Compound	Symmetry	System	Method	Remark	Result	experiment
Lu2IrNi3	R-3m, #166	-	PET-OMat-S (machine-learned potential)	-	softest optical mode frequency at q = 0 (negative if unstable) 81.37 cm^-1	-
Zn3Ag	P-6m2	-	HISS	-	average volume per atom 15.4 Å3/atom	-
Ag2YGaSe4	I-4	-	PBEsol	doubtful	average ε_∞ 7.870; n_∞ (orientational average) 2.805	-
Cd4SnS5	I4/mmm, #139	2 GPa	PBEsol	-	softest optical mode frequency at q = 0 (negative if unstable) 40.83 cm^-1	-
ZrNi2P2	P-3m1, #164	-	PBEsol	-	softest optical mode frequency at q = 0 (negative if unstable) 150.3 cm^-1; phonon-limited basal-plane resistivity at room temperature 19.47 μΩ·cm; phonon-limited electrical resistivity ρ_c at room temperature 16.02 μΩ·cm; dimensionless electron–phonon coupling λ_el-ph 0.420; electron MFP at room temperature 5.252 nm	-
Sc2Ti2BiSb	I4mm	-	PET-OMat-S (machine-learned potential)	-	E_form -0.53 eV/atom	-
SrMg2P2	I4/mmm, #139	-	PBEsol	-	bulk modulus B_0 49 GPa	-
L12 Fe3Pt	-	ε_biax = +1.2% in the (110) plane	LDA	-	total magnetic moment per atom 2.03 μB/atom	unstrained Fe3Pt (Cu3Au (L1_2) type, ordered, Pm-3m): saturation moment per atom = 2.2 μB (extrapolated to 0 K, magnetization)
Bi4As2TeSe3	Cm, #8	-	PBEsol	-	Voigt–Reuss–Hill shear modulus 19.15 GPa; polycrystalline Young's modulus (Hill) 48.76 GPa; VRH Poisson's ratio 0.273; v_L (polycrystal) 2.756 km/s; aggregate shear-wave velocity V_S 1.539 km/s; elastic-constant Debye temperature T_D 168.5 K	-
Pb2ScNbO6	R-3, #148	-	mBJ	-	directionally averaged hole effective mass (harmonic mean) 0.709 mₑ	-
half-Heusler MgCuSn	-	-	HSE06	doubtful: it includes the strain energy of another functional's geometry	E_form -0.19 eV/atom	-
SrMgGe	Pnma, #62	-	PBEsol	without LO-TO splitting	highest Γ-point phonon frequency 248 cm^-1	-
Ti2RhCuAl2	P-6m2, #187	-	r2SCAN	-	E_form -0.56 eV/atom	-
rock salt PbSe	-	-	AM05	-	computed direct band gap 0.416 eV	smallest direct gap = 0.29 eV (rocksalt, 300 K, direct)
Bi2S2Te	C2/m, #12	-	N12	doubtful	average ε_∞ 17.17; n_∞ (orientational average) 4.143	-
TiCu2Ge	P4/mmm, #123	-	HSEsol	without LO-TO splitting	highest Γ-point phonon frequency 329 cm^-1	-